Calculated properties

Formula, Space group, Theory, Density of states within about 0.2 eV of the Fermi level [states/eV per atom]
Ta4Mo, R-3m, OFR2, 1.046